Simulation summary

Crystal	Space group	System	Functional	Result
intermetallic Y6Zn5Al(010) surface	Cmmm	22.5 Å film	DFT (PBEsol)	vacuum work function 3.6 eV
rhodium germanide RhGe4	P3_121	(10-10) facet, 3.6 Å film	DFT (r2SCAN)	mean NN distance 2.407 Å; film thickness (nucleus to nucleus) 3.018 Å; shortest interatomic distance 2.367 Å